When the reaction CH3CH2I* → CH3CHI* + H* on Rh(111) precovered with 1.9 (Cp) per nm² (1.57 nm² cell) is calculated with harmonic transition-state theory on r2SCAN+rVV10//rev-vdW-DF2 (remark: the same calculation in rev-vdW-DF2 missed its lab check on clean surfaces' barriers; any barrier to entering the layer is left out; only an estimate, as no saddle converged; the slab's lower magnetic state isn't used; may be too fast, as any rise to the separated fragments isn't counted; a reactant or product has no intact minimum; further bonds break past the saddle), the log10 γ (reaction probability per gas-phase collision with the surface, no blocking by the layer, 300 °C) is 0.0.

We ran harmonic transition-state theory on optB88-vdW//rev-vdW-DF2 on the reaction Ru(C2H5)Cp(CO)2* → RuCp(CO)2* + C2H5* on Ru(10-15) precovered with 4.1 C2H5 per nm² (surface cell area 1.69 nm²) (remark: the same calculation in rev-vdW-DF2 missed its lab check on clean surfaces' barriers; any barrier to entering the layer is left out; may be too fast, as any rise to the separated fragments isn't counted) and found that its log10 γ (reaction probability per gas-phase collision with the surface, no blocking by the layer, 300 °C) is 0.0.

We ran harmonic transition-state theory on optB88-vdW//rev-vdW-DF2 on the reaction H2O2* → OOH* + H* on Mo(110) precovered with 12.5 CO per nm² (1.12 nm² cell) (remark: the same calculation in rev-vdW-DF2 missed its lab check on clean surfaces' barriers; the barrier may be far too high, as the path may not begin at the reactant's lowest pose; any barrier to entering the layer is left out; only an estimate, as no saddle converged; may be too fast, as any rise to the separated fragments isn't counted; a reactant or product has no intact minimum) and found that its log10 γ (reaction probability per gas-phase collision with the surface, no blocking by the layer, 300 °C) is -4.9.